Calculated properties

Within LDA+U, Zn3MnO4 [P3m1] is found to have a twist of the spin spiral, by the generalised Bloch theorem of 759 ° per nm.